Simulation summary

| crystal | space group | method | plasmonic quality −ε1/ε2 at 532 nm | reflectance at 532 nm [%] | transmittance of daylight through a film 10 nm thick [%] | contrast of the reflectance between polarisations at 532 nm [points] |
|---|---|---|---|---|---|---|
| hexagonal BaThPd₂P₂ | P6₃/mmc | DFT-r2SCAN | 0.00 | 46 | 24 | 5 |
| MgRh6P4 | P-6m2 | DFT-r2SCAN | 0.00 | 45 | 26 | 9 |
| tetragonal Cs₂In₃ | I4/mmm | DFT-r2SCAN | 0.21 | 56 | 24 | 6 |
| beta-BaZn₂As₂ | - | DFT-r2SCAN | 0.00 | 41 | 40 | 5 |
| hexagonal MgCo₆P₄ | P-6m2 | DFT-r2SCAN | 0.00 | 48 | 25 | 8 |